DFT results

Calculations on CoNiGe2 (space group Pmc21) with DFT-LDA yield a density of 8.697 g cm⁻³, a mean NN distance of 2.290 Å, a cell length a of 3.338 Å, a unit-cell parameter b of 5.794 Å, a unit-cell edge length c of 5.190 Å and an average distance from the Co site to its 10 nearest neighbors of 2.501 Å.
With PET-OMAD-S+D3(BJ) (machine-learned potential), we obtain for S<sub>4</sub>SnZr (space group P2/m) an atomic volume of 20.9 Å³ per atom.
Calculations on BaZrPI (space group R3m) with GGA-PBEsol (remark: doubtful) yield a density of states within about 0.2 eV of the Fermi energy of 0.378 states/eV per atom.
Calculations on wurtzite aluminum nitride (space group P6<sub>3</sub>mc) (+2.25% shear strain between [1-100] and [0001]) with PET-OMat-S (machine-learned potential) yield an E(ε) − E(0) of 1.939 meV/atom and a tangential stress of 2.589 GPa.